When Ir(EtCp)(cod) adsorbed on Ir(211) (cod: 1,5-cyclooctadiene) is calculated with detailed balance with unit sticking on r2SCAN+rVV10//rev-vdW-DF2 (remark: the same calculation in rev-vdW-DF2 missed its lab check on binding energies), the desorption rate constant at 200 °C, log10(k/s⁻¹) is -34.9, the desorption rate constant at 300 °C, log10(k/s⁻¹) is -25.3 and the desorption rate constant at 400 °C, log10(k/s⁻¹) is -18.5. When the reaction C8H11O3Si* + H* → C8H12O3Si at a full inhibitor layer of trimethoxy(phenyl)silane (bound by SiPh(OMe)3 + H* → SiC8H11O2* + CH4O; 2.1 per nm²) on amorphous SiO2 with 4.1 OH/nm² (slab cell with a surface area of 1.45 nm²) is calculated with transition-state theory on HSE06-D3(BJ)//r2SCAN+rVV10 (remark: r2SCAN+rVV10 missed its lab check on layers' densities and losses; one patch of a glass that a learned potential made; the reference surface relaxed to a lower form; the slab has a lower form; with estimated vibrations), the log10 of the forward rate coefficient in s⁻¹ at 250 °C is -3.9.